First-principles data

PtSn4(101) [No. 125], film 8.5 angstroms in thickness / LDA / density of states within about 0.2 eV of the Fermi level 0.371 states/eV per atom
LaFI2 [No. 194] / TPSS / calculated smallest direct gap 2.724 eV
Ga7AlAs2Sb6 [Pm] / vdW-DF-cx / calculated gap between filled and empty levels 0.031 eV
Na3Ba2SrAsSb2 [No. 38] / MS0 / formation energy -0.92 eV per atom
AlSCl, neutral point defect Cl_{S} in a sheet, 36-atom host supercell, chemical potentials taken from the elemental phases / r2SCAN / formation energy 2.58 eV
PdNiSn, thin film exposing the (010) face, approximately 9 Å thick, indexed in the unit cell of the ordered structure / PBEsol / calculated band gap 0.00 eV
CuInSTe(010) [No. 9], film 4.1 angstroms in thickness / HSE06 / mean distance to the nearest neighbour 2.395 Å / distance between the film's outermost nuclei 2.669 Å / shortest distance between two atoms 2.223 Å
BaPbCl4(101) [No. 123], film 4.1 angstroms in thickness / r2SCAN / calculated smallest direct gap 3.811 eV
Sc3PTe [No. 2] / r2SCAN / lattice constant a 3.929 Å / lattice constant b 6.403 Å / lattice constant c 8.694 Å
Zr3TiSe8 [No. 166] / rev-vdW-DF2 / volume 25.1 Å³ per atom
chalcopyrite ZnSnAs2 [No. 122], point defect Ta_{Zn}, x_Ta = 25% / HSE06 / calculated widest gap near the Fermi level 0.280 eV / calculated gap between filled and empty levels 0.000 eV [measured: undoped ZnSnAs2 (I-42d): band gap 0.7 eV]
Co2Ge, (100) film, about 7 Å thick, with Ir for the outermost Co / r2SCAN / calculated band gap 0.00 eV
V2Ti2O7 [No. 2] / HSE06 (remark: doubtful: the cells may be in different spin or electronic states, so their differences needn't come from the stated change) / calculated band gap 1.56 eV
Ru2Al3 [I4/mmm], Cu substituting for Ru, 1 in 10 / rVV10 / density of states within about 0.4 eV of the Fermi level 0.289 states/eV per atom
CaBi2F8, (100) film, about 8 Å thick (on the ordered crystal's own axes) / LDA / calculated band gap 4.10 eV
AgCd2AlO4 [No. 121], point defect Zn_{Cd}, 1/8 substitution / HISS+SOC / calculated widest gap near the Fermi level 2.244 eV / calculated gap between filled and empty levels 2.244 eV
Ta2Si [I4/mcm] / optB86b-vdW / density of states within about 0.4 eV of the Fermi level 0.595 states/eV per atom
Ca3MgAg2 [No. 123] / r2SCAN / lattice constant a 3.684 Å / lattice constant c 12.01 Å
Pt2PdAl [No. 127], point defect Co_{Pt}, 1/16 substitution / r2SCAN (remark: doubtful: it includes the strain energy of another functional's geometry) / substitution energy 0.46 eV
Mg4Pt2GaGe, (11-20) film, about 11 Å thick (on the ordered crystal's own axes), with Cd for the outermost Mg / HISS / work function 4.56 eV
C15 HfFe2 [No. 227], point defect Ta_{Hf}, x_Ta = 6.25% / r2SCAN / density of states within about 0.4 eV of the Fermi level 0.478 states/eV per atom / spin polarisation near the Fermi level -0.73 % / net spin moment of the cell 59.2 μB / largest spin moment on one atom 2.465 μB
TiMo3 [Fm-3m] / r2SCAN / density of states within about 0.4 eV of the Fermi level 0.798 states/eV per atom / energy of mixing from Mo and Ti in the Im-3m structure -141.2 meV/atom
Sc3Ru2Al(101) [No. 123], film 9.2 angstroms in thickness / HSE06 / work function 3.56 eV
V6Mo5Ir [No. 71] / rMS-RPBEl / density of states within about 0.4 eV of the Fermi level 0.576 states/eV per atom